DFT results

[vdW-DF2] CaBi2S4 (space group R-3m), sheet, 2 layers: IP = 6.66 eV
[DFT-PBEsol] Sr5N2Se2 (space group C2/m): polycrystalline shear wave velocity = 2.255 km/s, θ_D^el = 254.3 K
[DFT-r2SCAN] TiTaAl4 (space group Cmcm), (010) surface, 12.2 Å film: average nearest-neighbor distance ⟨d_NN⟩ = 2.714 angstrom, slab thickness d between the centres of the outermost atoms = 10.36 angstrom, shortest interatomic contact = 2.664 angstrom
[DFT-r2SCAN] Sr₂CuSi₂O₇ (space group P-42₁m): atomic volume = 13.9 A^3/atom
[rVV10] PbBi2Po4 (space group R-3m), neutral Bi interstitial, 28-atom cell, from the pure elements: formation enthalpy = 1.65 eV
[DFT-PBEsol] SrHSBr (space group P6₃mc), (11-20) slab, 4.7 Å slab: IP = 6.32 eV
[DFT-PBEsol] ZrZnInAl (space group Pmmm), Li on the Zn site, site fraction 1/8: substitution energy = -0.03 eV
[PET-MAD-S 1.6 (machine-learned potential)] Sc₆In₂N (space group Fm-3m): lowest zone-center optical phonon frequency (negative if imaginary) = 105.4 1/cm